Calculated properties

At the MACE-MPA-0 (machine-learned potential) level, a neutral Li interstitial in GaAl6As7 (I-4m2) (28-atom cell, from the pure elements) shows a defect formation energy of -0.2 eV.
According to r²SCAN+D3(BJ), the V_{O}[0] defect (site 4 of 6) in a sheet of HBiSe₂O₆ (30-atom cell, μi = μi(pure element)) has a defect formation energy of 2.5 eV.
According to MACE-MPA-0 (machine-learned potential), a neutral O interstitial in ScTeS (Cmcm) (36-atom cell, from the pure elements) has a defect formation energy of -2.4 eV.
According to r2SCAN, the Hf_{Zr}[0] defect in Hf₃ZrNb₂N₆ (P6̄m2) (48-atom cell, μi = μi(pure element)) has a defect formation energy of 0.1 eV.
According to rVV10, a neutral W-on-Se antisite (site 1 of 3) in WMo3Se6Te2 (Imm2) (24-atom cell, from the pure elements) (remark: doubtful: it relaxed to a cell whose proportions differ from the given one's by over 8%) has a defect formation energy of 5.5 eV.
According to r2SCAN, the V_{Ni}[0] defect (13-fold site) in Ni₆In₂N (P4/mmm) (36-atom cell, μi = μi(pure element)) has a defect formation energy of 0.6 eV.
According to r²SCAN+SOC, the V_{In}[0] defect (next to 3 Ag, 3 Au, 3 In and 2 Ni) in NiAuAgIn₂ (P3m1) (30-atom cell, μi = μi(pure element)) (remark: doubtful: it includes the strain energy of another functional's geometry) has a defect formation energy of 1.2 eV.
According to r2SCAN, a neutral Ta-on-W antisite in Ta5W (Cmmm) (24-atom cell, Ta-rich) has a defect formation energy of 0.0 eV.
At the PET-OMat-S (machine-learned potential) level, a neutral Ni-on-Ru antisite in WRuNi2 (P4/mmm) (32-atom cell, from the pure elements) shows a defect formation energy of 0.3 eV.
According to PBEsol, the V_{At}[0] defect (site 2 of 4) in CdAt₃ (C2) (32-atom supercell, Cd-rich conditions) has a defect formation energy of 0.6 eV.
At the HSE06 level, a neutral Li interstitial in NaYO2 (C2/c) (32-atom cell, from the pure elements) (remark: doubtful: it includes the strain energy of another functional's geometry) shows a defect formation energy of 3.0 eV.
At the PBEsol level, a neutral Y vacancy (next to 1 Ge, 2 P and 3 Te) in Y8GeP3Te4 (R-3m) (32-atom cell, from the pure elements) (remark: doubtful) shows a defect formation energy of 3.7 eV.